| crystal | symmetry | method | saturation magnetization [T] | spin polarization at E$_{F}$ [%] |
|---|---|---|---|---|
| Fe$_{5}$Ni$_{6}$Pd | Cmmm | r2SCAN meta-GGA | 1.63 | -58 |
| η-carbide W$_{4}$Co$_{2}$C | - | r2SCAN meta-GGA | 0.24 | 35 |